Computed values

Crystal  Symmetry  Case  Theory  Remark  Surface formation energy [J m-2]
Na5Cl4Br  C2/m  (110)-oriented surface, 15.1-Å-thick slab  SevenNet-l3i5 (machine-learned potential)  -  0.34
MnNiSn intermetallic  P6_3/mmc  (10-10)-oriented surface, 11.2-Å-thick slab  HSE  doubtful: it includes the strain energy of another functional's geometry  1.16
Ag3Cu intermetallic  P4/nmm  (100)-oriented surface, 4.3-Å-thick slab  MACE-MPA-0 (machine-learned potential)  -  0.96
WTi2VC4 (tungsten titanium vanadium carbide)  C2/m  (010)-oriented surface, 7.5-Å-thick slab  PET-OMAD-S (machine-learned potential)  -  3.41